Crystal & Case & Functional & Remark & Result \\
\hline
aluminium nitride & Zn–S complex (Zn_{Al}–S_{N}), charge +1, spin 1/2, about Cs symmetry, nucleus: Zn with 3 N at 1.91 to 2.14 Å and 1 S at 2.23 Å, part of the defect, 2.14 Å from the atom with the most spin & r²SCAN on HSE06 geometries & - & spin-up minus spin-down electron count in the atom's Voronoi cell 0.054 electrons \\
chlorine interstitial (Cl_i) in amorphous In2O3 & - & DD-PBE0 & a learned potential made the glass; not checked against measurements; a lower hop is often missed; one hop doesn't show how mobile it is & site-to-site standard deviation of the lowest single-hop migration barrier of Cl in charge state -1 0.58 eV \\
(111) surface of platinum with 25% of its fcc hollows occupied by oxygen in a 2×2 superstructure & C atom (in C8H10O2Ru; bonded to 2 H, C and Ru; one of 2 alike) of the adsorbed product of the step Ru(dmbd)(CO)3 → Ru(dmbd)(CO)2* + CO* (dmbd = 2,3-dimethylbutadiene), coverage 0.94 per nm² & r²SCAN on r²SCAN+rVV10 geometries & the program warned about the relaxation's electronic state; the product may have lower forms & ground-state partial charge on C from Bader analysis -0.07 e; Bader charge of C with the core hole (hole charge included) -1.16 e; screening electrons gained by the adsorbate with the core hole (Bader count, which overstates charge transfer) 0.83; difference between the highest and lowest initial-state C 1s shifts of like atoms 0.06 eV \\
reaction Al(CH3)3* → Al(CH3)2* + CH3* on Al-terminated RuAl(100) precovered with 11.2 CO per nm² & 1.07 nm² cell & harmonic transition-state theory on optB88-vdW//rev-vdW-DF2 & the same calculation in rev-vdW-DF2 missed its lab check on clean surfaces' barriers; the surface itself rearranges; the layer rearranges into a higher form than its reference, and a lower one may exist; the path may rise further; only an estimate, as no saddle converged & log10 of the probability of reaction per impinging gas molecule at 300 °C, provided the layer does not block it -45.6 \\
an extra Rh atom in amorphous Na2Si2O5 & charge +3, Fermi level at mid-gap, mean over cells' lowest sites & r²SCAN & not checked against measurements; a learned potential made the glass & solution energy with bulk rhodium as the reference state 4.93 eV; E_sol (ref. free Rh atom) -0.47 eV \\
(001)-oriented silicon with a chemisorbed hydrogen adlayer (2×1 reconstruction) & reaction GaCH3(g) + H* → GaH(CH3)* (insertion in a surface bond) at a surface Ge atom next to Ge, 2.36 nm² cell & r²SCAN+rVV10 & not checked against measurements & forward barrier from the adsorbed state 0.65 eV; barrier height measured from the separated reactants -0.03 eV; Ea,rev 1.51 eV \\
outward diffusion of O at the Si-terminated tetragonal MoSi2(112) surface & the most weakly bound atom of an adsorbed layer of 4.8 O atoms/nm² (4 per cell), with the others left on the surface, from its most stable site up to 2.15 Å deep to that on the surface & r²SCAN+rVV10 on rescaled rev-vdW-DF2 geometries & not checked against measurements; a lower route may have been missed; not the effective barrier, as the route passes a lower minimum that would trap the atom & energy of the saddle point relative to the starting site, without zero-point energy 0.40 eV \\
association complex formed by MoI4 and SiH2Cl2 in the gas phase before they exchange ligands to yield MoHI3 and SiHCl2I & triplet & ωB97X-D3(BJ) & - & scissile Mo–I bond distance 2.53 Å; Mayer bond order of the reaction's scissile Mo–I bond 1.25; scissile Si–H bond distance 1.47 Å; Mayer bond order of the reaction's scissile Si–H bond 0.94; d(Mo–H) for the bond formed by the reaction 4.02 Å; MBO of the Mo–H bond that forms in the reaction 0.00 \\